First-principles data

According to transition-state theory on r2SCAN+rVV10, one Cl2 molecule in amorphous SiO2 of low density (at one cell's bottleneck, in a ring of 10 Si and 10 O atoms, centred 2.81 Å from the nearest atom of the undisturbed glass, closest contact Cl to O 2.98 Å) (remark: not checked against measurements; the glass is a bond-switching model; uncertain by an order of magnitude or more; a real film may be far more permeable) has a log10 of the permeability in mol/(m s Pa) (that cell's, dilute gas, 200 °C) of -13.9, a log10 of the permeability in mol/(m s Pa) (that cell's, dilute gas, 400 °C) of -14.3 and a log10 of the permeability in mol/(m s Pa) (that cell's, dilute gas, 900 °C) of -14.5.

At the transition-state theory on r2SCAN+rVV10 level, one CO2 molecule in Si₂₇C₁₈O₄₅H₅₄ model of porous organosilicate glass (SiCOH) with two methyls for every three silicon atoms (at one supercell's bottleneck, with a closest C–H contact of 2.75 Å and its centre 2.64 Å from the nearest atom of the empty host) (remark: not checked against measurements; the glass is a bond-switching model; one of the path's saddles is unconfirmed, so the barrier may be too low; a lower path may be missing; uncertain by an order of magnitude or more; a real film may be far more permeable) shows a log10 of the permeability in mol/(m s Pa) (that cell's, dilute gas, 200 °C) of -12.0 and a log10 of the permeability in mol/(m s Pa) (that cell's, dilute gas, 400 °C) of -12.3.